Computed values

PBE+D2 gives a two-dimensional (2D) nanosheet of BN (double layer, interlayer rotation 180°, N at the B top site) a bilayer binding energy of 0.416 J/m2.
MACE-MPA-0 (machine-learned potential) predicts that BaSrZrSnO6 (space group Pmmm) (1 + 1 superlattice) has a formation energy per atom of -2.85 eV atom⁻¹.
RPBE predicts that orthorhombic RhSi (remark: doubtful: it includes the strain energy of another functional's geometry) has a formation energy per atom of -0.74 eV atom⁻¹. As measured, RhSi (P213) has a formation enthalpy of -122.17 kJ/mol, or -0.63312 eV/atom.
PBE+D3(BJ) predicts that a sheet of GaCBr (two layers, parallel, Br over C) (remark: doubtful) has an electronic density of states near the Fermi level (within about 0.2 eV) of 0.135 states/eV per atom.
DFT-LDA predicts that a two-dimensional (2D) nanosheet of O2Pt has a valence band maximum below the vacuum level of 7.05 eV.
PBE+D3(BJ) gives ordered Hf0.5Zr0.5SSe (space group P3m1) ((2,2) superlattice) a theoretical density of 5.922 g/cm^3, a mean nearest-neighbor separation of 2.589 Å, a lattice constant a of 3.672 Å, a c lattice constant of 23.62 Å, a mean Hf–neighbor distance (6 nearest neighbors) of 2.604 Å and a mean Zr–neighbor distance (6 nearest neighbors) of 2.619 Å.
GGA-PBEsol gives C2HfMoN2Zr2 (space group Pm) ((2,2) superlattice) an electronic density of states near the Fermi level (within about 0.4 eV) of 0.423 states/eV per atom.
r²SCAN predicts that a two-dimensional (2D) nanosheet of ordered In0.5Ga0.5S (double layer, interlayer rotation 180°, S at the In top site) (remark: doubtful) has a valence band maximum below the vacuum level of 6.64 eV.
GGA-PBE gives AlBP4Sc2 (space group Pm) a formation energy per atom of -0.58 eV atom⁻¹.
rev-vdW-DF2 gives a two-dimensional (2D) nanosheet of CGe a lattice constant a of 3.229 Å, a mean nearest-neighbor separation of 1.864 Å and a thickness excluding van der Waals radii of 0.000 Å.
DFT-LDA gives a two-dimensional (2D) nanosheet of S2Sn (bilayer, 0° twist, S atop Sn) a valence band maximum below the vacuum level of 6.90 eV.
GGA-PBE gives S4SnZr (space group Cmmm) a calculated energy band gap of 0.00 eV.
GGA-PBE gives ordered Cd0.5Zn0.25Hg0.25Se0.5Te0.5 (space group Pm) ((1,1) superlattice) a mean Hg–neighbor distance (4 nearest neighbors) of 2.794 Å and a mean Zn–neighbor distance (4 nearest neighbors) of 2.640 Å.
HSEsol gives SScSeTl (space group P2/m) ((1,1) superlattice) a calculated energy band gap of 0.77 eV.
GGA-PBE predicts that a sheet of HfSe2 (two layers, turned 180°, Se over Hf) (remark: doubtful) has a valence band maximum below the vacuum level of 5.50 eV.
GGA-PBE predicts that ordered Al0.5Ga0.5P0.5Sb0.5 (space group Pm) ((2,2) superlattice) has a theoretical density of 4.092 g/cm^3, a mean nearest-neighbor separation of 2.466 Å, a lattice constant a of 8.325 Å, a unit cell dimension b of 4.149 Å, a c lattice constant of 11.72 Å and an interaxial angle β in the conventional cell of 90.28 deg.